First-principles data

2H-SiC (space group P63mc, #186) by DFT (PBEsol) => total energy with respect to the Imm2 structure -602.3 meV per atom